DFT results

| Formula | Case | Functional | Remark | Result |
|---|---|---|---|---|
| amorphous indium gallium zinc oxide with an atomic ratio of In:Ga:Zn = 5:1:6 | Ga atom (bonded to 5 O; to 4 O without the defect; 2.43 Å from the defect) at interstitial H (charge +1; as a hydroxyl; nearest metals Ga at 2.4 Å, In at 2.6 Å, Zn at 2.9 Å, In at 3.1 Å and In at 3.2 Å) | HSE06 on r²SCAN geometries | such values missed their lab check; a learned potential made the glass | C_Q (e²qQ/h) of ⁷¹Ga -20.9 MHz |
| atomic H adsorbed on Al-terminated RuAl(100) precovered with 13.6 H per nm² | 1.61 nm² cell | rev-vdW-DF2 | - | net charge of the adsorbed species by Bader analysis -0.68 e; ΔΦ_ads 0.24 eV; largest harmonic frequency of the adsorbed species 1836 cm-1 |